crystal & symmetry & system & functional & energy difference ΔE with respect to the unstrained lattice [meV/atom] & ⟨σ∥⟩ (tension positive) [GPa] \\
\hline
Sc2InAl3N6 & No. 38 & +1% equibiaxial strain in (001) & PET-OMAD-S (machine-learned potential) & 2.113 & 3.346 \\